Compound; Symmetry; System; Theory; Remark; Surface energy [J/m2]
LuCo2P2; I4/mmm; (102) slab; DFT (r2SCAN); -; 1.7
Ti4PbC3; R-3m; (0001) surface; DFT (r2SCAN); -; 1.2
Cu(HSO4)2; P21/c; (011) surface; r2SCAN+U+rVV10; -; 0.2
NaBaScMoO6; F-43m; (100) slab; DFT (r2SCAN); -; 1.0
GdIn7TeSe19; P2_1; (20-1) slab; r2SCAN+rVV10; -; 0.1
Ca6Sc15Th2HfO32; Pm; (100) surface; DFT (r2SCAN); -; 1.0
BaNi4O8; R-3m; (0001) slab; DFT (r2SCAN); -; 0.7
ZrZnAlGe; I-4m2; (101) slab; DFT (r2SCAN); -; 1.3
RuGaAl; I4mm; (110) surface; DFT (r2SCAN); -; 1.7
CaInGe2Te4; R-3m; (01-12) slab; DFT (r2SCAN); perhaps lowered by a distortion; 0.2
W3C2O2; R-3m; (0001) slab; DFT (r2SCAN); -; 0.0
Li8GeO6; P6_3cm; (10-10) slab; DFT (r2SCAN); -; 0.8